## quadruple perovskite PrCu3Mn4O12 (Im-3)
r²SCAN results
mean atomic volume: 9.7 Å³ per atom

## Y$_{2}$Tc$_{2}$C$_{3}$ (C2/m)
r²SCAN results
mean atomic volume: 14.3 Å³ per atom

## YAu$_{2}$Zn$_{9}$ (I4$_{1}$/amd)
r²SCAN results
mean atomic volume: 16.0 Å³ per atom

## Mg2ZrSn (P4/mmm), (110) surface
r²SCAN results
work function: 3.46 eV